Simulation summary

Formula, Symmetry, Case, Method, Remark, Surface energy [J/m2]
ordered Tl2S0.5Se0.5 (0 1 0), C2/m, 8.7 Å film, PBEsol, -, 0.26
Co3Ni, Pm-3m, "(111) surface, 6.0 Å film", PBEsol, -, 2.51
CaAuZn3 (1 1 0), Cmcm, 5.1 Å film, r2SCAN, -, 0.79
La2SnO (1 0 0), P4/nmm, 9.4 Å film, HSE06, doubtful: it includes the strain energy of another functional's geometry, 0.96
BaCa2Sn (0 0 1), Cmcm, 9.0 Å film, PET-OMAD-S (machine-learned potential), -, 0.48
TiCrN (1 0 0), P4/nmm, 5.9 Å film, PBEsol, -, 3.32
SrZnGa2 (1 1 0), Cmcm, 8.5 Å film, r2SCAN, -, 0.75
Ba3IrC3N3 (0001), P63/m, 11.4 Å film, N12-SX, doubtful: it includes the strain energy of another functional's geometry, 0.54
K2CdGeSe4 (0 0 1), I-42m, 16.9 Å film, PBEsol, -, 0.72
NiAlGe (1 1 0), F-43m, 7.9 Å film, r2SCAN, -, 1.56
BaSrPt, P3m1, "(11-20) surface, 6.6 Å film", r2SCAN, -, 0.57
Ba2PbF6 (1 0 0), Immm, 6.4 Å film, HSE06, -, 0.40